1. Ti on Ni's site in amorphous Ni50Ta50, mean over sites: RPBE on r²SCAN geometries (remark: not checked against measurements; a learned potential made the glass; only 2 sites gave a value) site-substitution energy against elemental bulk Ti and Ni 0.52 eV
2. CH3CH2CH2CH2* dissociation to CH3CH2CHCH2* + H* at the (100) surface of rhodium: rev-vdW-DF2 (remark: not checked against measurements) reaction energy E_rxn, non-interacting separate adsorbates -0.46 eV
3. the reaction Mo(PF3)6(g) + 2 SiH4(g) → MoSi2(s) + 6 PF3(g) + 4 H2(g): r²SCAN+rVV10//rev-vdW-DF2 (remark: this method missed its lab check, putting depositions too far uphill) reaction free energy ΔG(T = 200 °C, p_i = 1 bar for each gas) -2.91 eV, reaction free energy ΔG(T = 300 °C, p_i = 1 bar for each gas) -3.93 eV, reaction free energy ΔG(T = 400 °C, p_i = 1 bar for each gas) -4.95 eV
4. α-cristobalite SiO2(101) with 4.9 single silanols per nm², band of the antisymmetric C-H stretch of CH3 bonded to C (2 modes per cell) at the reacting site before the step O-Hf(NEtMe)(OH)2* + H2O → O-Hf(OH)3* + HNEtMe (earlier: Hf(NEtMe)4 binds at O-H and loses NEtMe as HNEtMe, then H2O replaces the grafted group's NEtMe with OH, releasing HNEtMe (twice)), 1.6 nm² cell: rev-vdW-DF2 (remark: not checked against measurements) IR band intensity per simulation cell (electric field along the surface normal) 26 km/mol
5. aqueous acid attack by H3O⁺ on cluster-modeled Sc2O3 (ScF2(H2O)-OSc(OH)2(H2O)) with hydrolytic Sc-O bond rupture, 3 further explicit waters, etchant at 1 mol/L, hydrolysis: LC-ωPBE-D3(BJ)/SMD//B3LYP-D4 (remark: this method missed its lab check; includes the metal's uptake of water; the metal may hold too few waters; forms with a further bridge, which can be much lower, were left out) Gibbs energy change ΔG for forming the prereaction complex from the separated reactants at 25 °C -120.9 kJ/mol, G(TS) − ΣG(isolated reactants) for Sc–O bond cleavage at 25 °C -73.3 kJ/mol
6. clean In0.5Ga0.5As(110), etch step *GaBr2 + Br2(g) → *GaBr2-Br + Br (on 1 As), where Br is shared with In (Br2 splitting its Br-Br bond; once the site has reacted with 2 Br2), 1.46 nm² cell: r²SCAN+rVV10 (remark: not checked against measurements; a barrierless path may exist; a higher saddle may lie on the way; a lower path may exist; the alloy is an ordered stand-in; the reference surface relaxed to a lower form; the saddle covers only a later part of the step) activation barrier relative to the initial state 0.72 eV, energy of the transition state relative to the isolated reactants -2.18 eV
7. monoclinic ZrO2, complex formed by chlorine incorporated on the oxygen sublattice and nitrogen incorporated on the oxygen sublattice, charge +3, spin 1/2, on the O site with 3 Zr at a mean 2.09 Å and the O site with 3 Zr at a mean 2.09 Å, about C1 symmetry, nucleus: Cl with 4 Zr at 2.45 to 2.97 Å and 3 O at 2.62 to 2.80 Å, part of the defect, 2.99 Å from the atom with the most spin: HSE06 (remark: the isotropic part lacks core polarization; in a test radical the isotropic part was over 25% off the all-electron value) ³⁵Cl HFC tensor principal component (smallest in magnitude) 2.78 MHz, intermediate-magnitude principal value of the ³⁵Cl hyperfine tensor 2.84 MHz, chlorine-35 hyperfine interaction principal value of greatest magnitude 6.58 MHz
8. Zn/Hf co-substituted wurtzite GaN with cation-site fractions of 8.33% Zn and 8.33% Hf, (0001) film at +2% biaxial strain, one quasi-random Ga40Zn4Hf4N48 cell, single domain: PBEsol (remark: not checked against measurements) elastic modulus C11 285 GPa, elastic modulus C12 105 GPa, elastic modulus C13 94 GPa, elastic modulus C33 282 GPa, elastic modulus C44 85 GPa
9. unmodified iridium (111), ordered monolayer of the alkyne C10H18 (R-C≡CH → RCC* + ½ H2, R = octyl), 5.24 molecules per nm², 1 per cell: r²SCAN+rVV10 on rev-vdW-DF2 geometries (remark: this kind of calculation missed its lab check; such changes were mostly too negative) work function change upon coating -2.67 eV
10. Pca2_1 Hf0.5Zr0.5O2(001) ferroelectric capacitor with ZrN(110) top and bottom electrodes in short circuit, 8 cation planes thick, ordered alloy, rock-salt ZrN strained to fit the film, abrupt single-domain model, polarization counted from cubic fluorite, at the interface that the polarization points toward: r²SCAN+rVV10 (remark: not checked against measurements; the electrode is strained by up to 6.4%; an electrode reconstructed; the film reconstructed here) areal number density of film Hf to electrode Zr contacts 15.1 per nm², minimum distance between Hf in the film and Zr in the electrode 3.13 Å, ⟨d⟩ of Hf(film)–Zr(electrode) contacts 3.40 Å
11. diamond cubic Si (Fd-3m, cubic), complex formed by a substitutional platinum atom and a lithium interstitial, net spin 0 μB at charge +1 and 1 μB at charge 0: HSE06 (remark: the spin is unsure; such values missed their lab check) E_rel (q = +1, from the q = 0 geometry) 0.10 eV, Huang–Rhys factor on the q = +1 potential energy surface, starting from the q = 0 structure 5.2, ħΩ (charge +1, +1/0 configuration coordinate) 20 meV, E_rel (q = 0, from the q = +1 geometry) 0.10 eV, Huang–Rhys factor on the q = 0 potential energy surface, starting from the q = +1 structure 5.1, ħΩ (charge 0, +1/0 configuration coordinate) 19 meV
12. NbAl3 (I4/mmm, tetragonal), platinum diffusion via vacancies, on Al's site, paired with a vacancy of Al: optB86b-vdW on r²SCAN geometries (remark: not checked against measurements; activation energies built on it missed their lab check) barrier to long-range 3D migration 2.05 eV, energy of the highest solute–vacancy exchange transition state above the lowest-energy solute–vacancy pair 2.05 eV
13. gas-phase ion-pair formation e⁻ + YCl2(NEt2) → YCl2⁻ + NEt2⁺ (rearranged) + e⁻: CCSD(T)//ωB97X-D3(BJ) (remark: not checked against measurements) 0 K thermochemical limit for the reaction 7.39 eV
14. hexagonal GaN, complex formed by lithium incorporated on the gallium sublattice and a beryllium interstitial, in its lowest form at each charge: HSE06 (remark: not checked against measurements) formation energy change ΔE_form at the VBM for defect charge +1 and a -1.5% hydrostatic change in cell volume 40 meV, formation energy change ΔE_form at the VBM for defect charge +1 and a +1.5% hydrostatic change in cell volume -43 meV, change in defect formation energy at -2% biaxial strain in the (001) plane for charge state +1, with the Fermi level at the VBM 134 meV, change in defect formation energy at +2% biaxial strain in the (001) plane for charge state +1, with the Fermi level at the VBM -32 meV, formation energy at -1% strain under [100] uniaxial stress relative to the unstrained crystal, charge state +1, energetically most favourable orientation, Fermi level at the valence band maximum 24 meV, formation energy at +1% strain under [100] uniaxial stress relative to the unstrained crystal, charge state +1, energetically most favourable orientation, Fermi level at the valence band maximum -14 meV
15. intermediate of the gas-phase oxidative addition Rh(EtCp) + GeH4 → RhH(EtCp)(GeH3), triplet, with both the old and the new bonds: PW6B95-D3(BJ)//ωB97X-D3(BJ) (remark: not checked against measurements) relative enthalpy ΔH at 298 K (isolated reactants taken as zero) -110.7 kJ/mol
16. ordered Mg0.5Zn0.5Se (P-4m2, tetragonal), hafnium incorporated on the magnesium sublattice, an ordered alloy: r²SCAN+rVV10 with HSE06 band edges upper limit of the stable charge-state range 2 e, lowest stable charge state 0.00 e